compound & theory & remark & thermochemical reaction threshold ΔE(0 K) [eV] \\
\hline
free-electron attachment to vapor-phase BF₃(NH₃) releasing one fluorine atom and leaving BF₂(NH₃)⁻ as a loosely bound adduct of its fragments & r2SCAN-D4//ωB97X-D3(BJ) & not checked against measurements & 6.81 \\